DFT results

When electrons in RbSmO2 in R-3m is calculated with hybrid DFT (HSE06), the thermoelectric power at 600 K and a carrier density of 1e+18 cm⁻³ is -619 uV/K, the thermoelectric power at 600 K and a carrier density of 1e+19 cm⁻³ is -421 uV/K, the thermoelectric power at 600 K and a carrier density of 1e+20 cm⁻³ is -229 uV/K and the thermoelectric power at 600 K and a carrier density of 1e+21 cm⁻³ is -80 uV/K.
We ran HSE06 with spin–orbit coupling on electrons as charge carriers in rhombohedral AsB6 in R-3m and found that its thermoelectric power at 600 K and a carrier density of 1e+18 cm⁻³ is -571 uV/K, its thermoelectric power at 600 K and a carrier density of 1e+19 cm⁻³ is -374 uV/K, its thermoelectric power at 600 K and a carrier density of 1e+20 cm⁻³ is -188 uV/K and its thermoelectric power at 600 K and a carrier density of 1e+21 cm⁻³ is -64 uV/K.
We ran r²SCAN with spin–orbit coupling on holes in perovskite KZnF3 in Pm-3m and found that its thermoelectric power at 600 K and a carrier density of 1e+18 cm⁻³ is 778 uV/K, its thermoelectric power at 600 K and a carrier density of 1e+19 cm⁻³ is 580 uV/K, its thermoelectric power at 600 K and a carrier density of 1e+20 cm⁻³ is 381 uV/K and its thermoelectric power at 600 K and a carrier density of 1e+21 cm⁻³ is 183 uV/K.
We ran r²SCAN with spin–orbit coupling on valence-band holes in tetragonal AlInSrTe4 in P4/nbm (remark: The undoped crystal's own electrons and holes change the coefficient by 10 μV/K or more up to 10¹⁸ per cm³ at 900 K, and the second set's often at heavier doping and lower temperature too. Those values hang on the gap, and on giving electrons and holes the same relaxation time. r2SCAN usually makes a gap too narrow. HSE06 gives these bands a gap of 1.27 eV) and found that its thermoelectric power at 600 K and a carrier density of 1e+18 cm⁻³ is 652 uV/K, its thermoelectric power at 600 K and a carrier density of 1e+19 cm⁻³ is 454 uV/K, its thermoelectric power at 600 K and a carrier density of 1e+20 cm⁻³ is 260 uV/K and its thermoelectric power at 600 K and a carrier density of 1e+21 cm⁻³ is 85 uV/K.
When electrons in Ca12Al14O33 in I-4 is calculated with r²SCAN with spin–orbit coupling, the thermoelectric power at 600 K and a carrier density of 1e+18 cm⁻³ is -504 uV/K, the thermoelectric power at 600 K and a carrier density of 1e+19 cm⁻³ is -308 uV/K and the thermoelectric power at 600 K and a carrier density of 1e+20 cm⁻³ is -132 uV/K.
We ran r²SCAN with spin–orbit coupling on holes in calcium ferrite-type MgAl2O4 in Pnma and found that its thermoelectric power at 600 K and a carrier density of 1e+18 cm⁻³ is 824 uV/K, its thermoelectric power at 600 K and a carrier density of 1e+19 cm⁻³ is 626 uV/K, its thermoelectric power at 600 K and a carrier density of 1e+20 cm⁻³ is 427 uV/K and its thermoelectric power at 600 K and a carrier density of 1e+21 cm⁻³ is 230 uV/K.
When valence-band holes in hexagonal B4HfIr3 in P6_3/m is calculated with r²SCAN with spin–orbit coupling (remark: The undoped crystal's own electrons and holes change the coefficient by 10 μV/K or more up to 10²¹ per cm³ at 300 K, up to 10²¹ at 600 K and up to 10²¹ at 900 K, and the second set's often at heavier doping and lower temperature too. Those values, of which some even have their sign reversed, hang on the overlap, and on giving electrons and holes the same relaxation time. r2SCAN can close a real gap. HSE06 gives these bands no gap), the thermoelectric power at 600 K and a carrier density of 1e+18 cm⁻³ is 2 uV/K, the thermoelectric power at 600 K and a carrier density of 1e+19 cm⁻³ is 1 uV/K, the thermoelectric power at 600 K and a carrier density of 1e+20 cm⁻³ is 1 uV/K and the thermoelectric power at 600 K and a carrier density of 1e+21 cm⁻³ is -8 uV/K.
When valence-band holes in trigonal Ba2CaS3 in P-3m1 is calculated with r²SCAN with spin–orbit coupling, the thermoelectric power at 600 K and a carrier density of 1e+18 cm⁻³ is 676 uV/K, the thermoelectric power at 600 K and a carrier density of 1e+19 cm⁻³ is 479 uV/K, the thermoelectric power at 600 K and a carrier density of 1e+20 cm⁻³ is 292 uV/K and the thermoelectric power at 600 K and a carrier density of 1e+21 cm⁻³ is 141 uV/K.
We ran r²SCAN with spin–orbit coupling on holes in Cu2MoO4 in Fd-3m (remark: The undoped crystal's own electrons and holes change the coefficient by 10 μV/K or more up to 10¹⁸ per cm³ at 600 K and up to 10²⁰ at 900 K, and the second set's often at heavier doping and lower temperature too. Those values, of which some even have their sign reversed, hang on the gap, and on giving electrons and holes the same relaxation time. r2SCAN usually makes a gap too narrow. HSE06 gives these bands a gap of 1.94 eV) and found that its thermoelectric power at 600 K and a carrier density of 1e+18 cm⁻³ is 826 uV/K, its thermoelectric power at 600 K and a carrier density of 1e+19 cm⁻³ is 672 uV/K, its thermoelectric power at 600 K and a carrier density of 1e+20 cm⁻³ is 475 uV/K and its thermoelectric power at 600 K and a carrier density of 1e+21 cm⁻³ is 279 uV/K.
We ran r²SCAN with spin–orbit coupling on valence-band holes in trigonal Ca10O24P6Se in P-3 (remark: The holes are so heavy that they may hop rather than move in bands, which the calculation assumes) and found that its thermoelectric power at 600 K and a carrier density of 1e+18 cm⁻³ is 716 uV/K, its thermoelectric power at 600 K and a carrier density of 1e+19 cm⁻³ is 518 uV/K, its thermoelectric power at 600 K and a carrier density of 1e+20 cm⁻³ is 318 uV/K and its thermoelectric power at 600 K and a carrier density of 1e+21 cm⁻³ is 109 uV/K.
We ran HSE06 with spin–orbit coupling on holes in Si7C in P-43m and found that its thermoelectric power at 600 K and a carrier density of 1e+18 cm⁻³ is 63 uV/K, its thermoelectric power at 600 K and a carrier density of 1e+19 cm⁻³ is 309 uV/K, its thermoelectric power at 600 K and a carrier density of 1e+20 cm⁻³ is 211 uV/K and its thermoelectric power at 600 K and a carrier density of 1e+21 cm⁻³ is 79 uV/K.
We ran r²SCAN with spin–orbit coupling on electrons in HfMo2O8 in P-3m1 and found that its thermoelectric power at 600 K and a carrier density of 1e+18 cm⁻³ is -662 uV/K, its thermoelectric power at 600 K and a carrier density of 1e+19 cm⁻³ is -464 uV/K, its thermoelectric power at 600 K and a carrier density of 1e+20 cm⁻³ is -273 uV/K and its thermoelectric power at 600 K and a carrier density of 1e+21 cm⁻³ is -115 uV/K.
When valence-band holes in monazite-type CaO4S is calculated with HSE06 with spin–orbit coupling (remark: The holes are so heavy that they may hop rather than move in bands, which the calculation assumes), the thermoelectric power at 600 K and a carrier density of 1e+18 cm⁻³ is 806 uV/K, the thermoelectric power at 600 K and a carrier density of 1e+19 cm⁻³ is 607 uV/K, the thermoelectric power at 600 K and a carrier density of 1e+20 cm⁻³ is 409 uV/K and the thermoelectric power at 600 K and a carrier density of 1e+21 cm⁻³ is 210 uV/K.
When valence-band holes in orthorhombic BaF4H2O2Te in Pmn2_1 is calculated with HSE06 with spin–orbit coupling (remark: The holes are so heavy that they may hop rather than move in bands, which the calculation assumes), the thermoelectric power at 600 K and a carrier density of 1e+18 cm⁻³ is 859 uV/K, the thermoelectric power at 600 K and a carrier density of 1e+19 cm⁻³ is 661 uV/K, the thermoelectric power at 600 K and a carrier density of 1e+20 cm⁻³ is 462 uV/K and the thermoelectric power at 600 K and a carrier density of 1e+21 cm⁻³ is 262 uV/K.
When electrons as charge carriers in monoclinic ordered Hg0.5Cd0.5O in C2/m is calculated with HSE06 with spin–orbit coupling, the thermoelectric power at 600 K and a carrier density of 1e+18 cm⁻³ is -463 uV/K, the thermoelectric power at 600 K and a carrier density of 1e+19 cm⁻³ is -269 uV/K and the thermoelectric power at 600 K and a carrier density of 1e+20 cm⁻³ is -103 uV/K.
When electrons in LaBiO3 in Pnma is calculated with r²SCAN with spin–orbit coupling, the thermoelectric power at 600 K and a carrier density of 1e+18 cm⁻³ is -761 uV/K, the thermoelectric power at 600 K and a carrier density of 1e+19 cm⁻³ is -562 uV/K, the thermoelectric power at 600 K and a carrier density of 1e+20 cm⁻³ is -365 uV/K and the thermoelectric power at 600 K and a carrier density of 1e+21 cm⁻³ is -171 uV/K.